First-principles data

crystal  symmetry  functional  G [GPa]  Young's modulus E [GPa]
ScSbS3  Pnma, No. 62  r²SCAN+rVV10  24  59
Cu2GaTe3  Cc, No. 9  DFT (r2SCAN)  21  55
HfMn6GaSn5  P-6m2  DFT (r2SCAN)  55  130
SrCa3O4  Cmmm, No. 65  DFT (r2SCAN)  74  181
BaLaCuSe3  Pnma, No. 62  DFT (r2SCAN)  24  61
Sc2SnO2  I4/mmm  r²SCAN+rVV10  36  94
GaSiP  Imm2, No. 44  r²SCAN+rVV10  61  149
ZnSnAsP  I212121, No. 24  DFT (r2SCAN)  39  99
PtTe2  P-3m1  r²SCAN+D4  33  83
ThNiAg  P-62m, No. 189  DFT (r2SCAN)  33  90
YMoB4  Pbam, No. 55  r²SCAN+rVV10  202  466
Si2TeS2  Cc, No. 9  r²SCAN+rVV10  7  18
Lu2ZrO5  P-1  DFT (r2SCAN)  78  201
ReAl  P4/nmm, No. 129  DFT (r2SCAN)  161  394
YAu8Al4  I4/mmm  DFT (r2SCAN)  31  86
Y2NiZnSi2  Pmm2  DFT (r2SCAN)  61  152